Computed values

When V<sub>Sb</sub><sup>×</sup> (site 5 of 6) in monoclinic Ga<sub>2</sub>Al<sub>2</sub>AsSb<sub>3</sub> [Cm, no. 8] (48-atom supercell, elemental reference states) is calculated with MS0 (remark: doubtful: it includes the strain energy of another functional's geometry), the E<sub>f</sub> is 3.07 eV. When the (10-10) surface of CaAg2In [P63/mmc] (12.3 Å film) is calculated with DFT-PBEsol, the WF is 3.39 eV. We ran WC on a (110) slab of cubic intermetallic PtCu<sub>2</sub>Al [F-43m, no. 216] (film 4.2 angstroms in thickness) (remark: doubtful) and found that its N(E) within ~0.2 eV of E<sub>F</sub> is 0.398 states/eV per atom. When the (100) surface of MgPdGa [I4mm] (8.1 Å film) is calculated with DFT-r2SCAN, the surface energy per unit area is 1.32 J/m².